Calculated properties

AsP (P3m1, #156) (bands: hse06, direction: fastest, kelvin: 300, field: 100, length: 50) was studied in ensemble Monte Carlo (on r2SCAN's valleys corrected by HSE06) (remark: with couplings borrowed from higher states), where its maximum drift velocity of electrons equals 0.85 10⁷ cm/s, its field at which electrons reach 90% of their maximum velocity equals 23 kV/cm, its fall of the electrons' velocity between the field of its maximum and twice that field equals 2 %, its drift velocity of electrons at 100 kV/cm equals 0.84 10⁷ cm/s, its mean energy of electrons at 100 kV/cm equals 0.388 eV and its mean velocity of electrons over their first 50 nm at 100 kV/cm equals 1.63 10⁷ cm/s.

PbSi2O6 (P-31m) (bands: hse06, direction: fastest, kelvin: 300, field: 100, length: 50) was studied in ensemble Monte Carlo (on r2SCAN's valleys corrected by HSE06), where its maximum drift velocity of electrons equals 2.39 10⁷ cm/s, its field at which electrons reach 90% of their maximum velocity equals 240 kV/cm, its fall of the electrons' velocity between the field of its maximum and twice that field equals 11 %, its drift velocity of electrons at 100 kV/cm equals 1.54 10⁷ cm/s, its mean energy of electrons at 100 kV/cm equals 0.070 eV and its mean velocity of electrons over their first 50 nm at 100 kV/cm equals 1.45 10⁷ cm/s.

Within ensemble Monte Carlo (on r2SCAN's valleys corrected by HSE06), LiIn3AlAs3Se2 (Imm2, #44) (bands: hse06, direction: fastest, kelvin: 300, field: 100, length: 50) is found to have a maximum drift velocity of electrons of 2.12 10⁷ cm/s, a field at which electrons reach 90% of their maximum velocity of 11 kV/cm, a field at the electrons' peak velocity of 16 kV/cm, a fall of the electrons' velocity between the field of its maximum and twice that field of 30 %, a drift velocity of electrons at 100 kV/cm of 0.79 10⁷ cm/s and a mean energy of electrons at 100 kV/cm of 0.921 eV.

MgInAlS4 (I-4, #82) (bands: hse06, direction: fastest, kelvin: 300, field: 100, length: 50) was studied in ensemble Monte Carlo (on r2SCAN's valleys corrected by HSE06), where its maximum drift velocity of electrons equals 1.59 10⁷ cm/s, its field at which electrons reach 90% of their maximum velocity equals 110 kV/cm, its field at the electrons' peak velocity equals 150 kV/cm, its fall of the electrons' velocity between the field of its maximum and twice that field equals 23 %, its drift velocity of electrons at 100 kV/cm equals 1.39 10⁷ cm/s and its mean energy of electrons at 100 kV/cm equals 0.103 eV.

LiBeP (R3m, #160) (bands: hse06, direction: fastest, kelvin: 300, field: 100, length: 50) was studied in ensemble Monte Carlo (on r2SCAN's valleys corrected by HSE06), where its maximum drift velocity of electrons equals 1.56 10⁷ cm/s, its field at which electrons reach 90% of their maximum velocity equals 160 kV/cm, its fall of the electrons' velocity between the field of its maximum and twice that field equals 11 %, its drift velocity of electrons at 100 kV/cm equals 1.22 10⁷ cm/s, its mean energy of electrons at 100 kV/cm equals 0.073 eV and its mean velocity of electrons over their first 50 nm at 100 kV/cm equals 1.18 10⁷ cm/s.

MgCdSn2P4 (I-4, #82) (bands: hse06, direction: fastest, kelvin: 300, field: 100, length: 50, height: 0.53) was studied in ensemble Monte Carlo (on r2SCAN's valleys corrected by HSE06, with an input set by hand) (remark: with an input chosen by hand), where its maximum drift velocity of electrons equals 1.94 10⁷ cm/s, its field at which electrons reach 90% of their maximum velocity equals 13 kV/cm, its field at the electrons' peak velocity equals 19 kV/cm, its fall of the electrons' velocity between the field of its maximum and twice that field equals 29 %, its drift velocity of electrons at 100 kV/cm equals 0.78 10⁷ cm/s and its mean energy of electrons at 100 kV/cm equals 0.606 eV.

Within ensemble Monte Carlo (on r2SCAN's valleys corrected by HSE06), ordered Sn0.25Ge0.75O2 (Immm, #71) (bands: hse06, direction: fastest, kelvin: 300, field: 300, length: 50) is found to have a maximum drift velocity of electrons of 2.88 10⁷ cm/s, a field at which electrons reach 90% of their maximum velocity of 310 kV/cm, a drift velocity of electrons at 300 kV/cm of 2.56 10⁷ cm/s, a mean energy of electrons at 300 kV/cm of 0.206 eV, a mean velocity of electrons over their first 50 nm at 300 kV/cm of 2.42 10⁷ cm/s and an electron mobility along the field by Monte Carlo of 360 cm²/(V s).

BaZnOS (Cmcm, #63) (bands: hse06, direction: fastest, kelvin: 300, field: 100, length: 50) was studied in ensemble Monte Carlo (on r2SCAN's valleys corrected by HSE06), where its maximum drift velocity of electrons equals 1.62 10⁷ cm/s, its field at which electrons reach 90% of their maximum velocity equals 210 kV/cm, its drift velocity of electrons at 100 kV/cm equals 0.77 10⁷ cm/s, its mean energy of electrons at 100 kV/cm equals 0.051 eV, its mean velocity of electrons over their first 50 nm at 100 kV/cm equals 0.74 10⁷ cm/s and its electron mobility along the field by Monte Carlo equals 94 cm²/(V s).